DFT results

HSE06 on r2SCAN geometries run on non-crystalline In–Ga–Zn oxide with [In]:[Ga]:[Zn] = 2:3:1, H atom (neighbours Ga at 1.63 Å (which has 3 O), In at 2.07 Å (4 O); nearest O at 2.61 and 2.69 Å) at an O vacancy holding one H (charge 0; as H on metal; the missing O was bonded to 1 In and 2 Ga; nearest metals Ga at 1.9 Å, In at 1.9 Å, Ga at 2.1 Å, Ga at 3.1 Å and Ga at 3.6 Å) (remark: a learned potential made the glass; this form is never the stable one in HSE06) finished: local s spin magnetization inside the PAW sphere = 0.023 electrons
r2SCAN+rVV10 run on a-SiO2 surface at a coverage of 4.1 OH/nm², band of the C-C stretch of CH bonded to two C (mixed with the skeletal bend at CH bonded to two C; bend of CH bonded to two C; the 4th highest in wavenumber of 4 such; one mode per cell) at the reacting site after the step O-H* + SiPh(OMe)3 → O-SiPh(OMe)2* + MeOH, cell covering 1.5 square nanometres (remark: not checked against measurements; one small patch, and a learned potential made the glass; the product may have lower forms) finished: infrared intensity I⊥ (per cell, field perpendicular to the surface plane) = 0.9 km/mol
r²SCAN run on amorphous InGaZnO4 (a-InGaZnO4), Zn atom (neighbours O at 1.88, 1.89 and 1.94 Å; nearest metal Zn at 2.84 Å; 2.19 Å from the defect) at an O vacancy (charge +2; the missing O was bonded to 2 In and 2 Zn; nearest metals Zn at 2.2 Å, In at 2.4 Å, In at 2.4 Å, Ga at 3.0 Å and Zn at 3.5 Å) (remark: not checked against measurements; a learned potential made the glass; includes a lasting rearrangement of the glass; without the cell's charged background, about 0.2 eV higher per unit of positive charge; with the core hole its sign may differ) finished: initial-state ΔBE(Zn 1s) vs. the Zn mean in the defect-free film = 0.91 eV, initial-state chemical shift of the Zn 1s XPS binding energy from the same atom's defect-free value = 1.03 eV
rev-vdW-DF2 run on surface step Cu(CH3)* + H* → Cu* + CH4* on the Cu(111) surface (remark: this method missed its lab check; the saddle is only one stage's, and another may be higher; DFT didn't follow the whole path) finished: activation barrier from reactants adsorbed at infinite separation = 0.74 eV